Simulation summary

ClI3Ti in P6_3mc, under an applied pressure of 6 GPa / MACE-MPA-0+D3(BJ) (machine-learned potential) (remark: without LO-TO splitting) / highest-frequency Γ mode without LO–TO splitting: 461 cm⁻¹
CdI4Nb in C2/m / HSE06+D3(BJ) / ΔHf: -0.67 eV atom⁻¹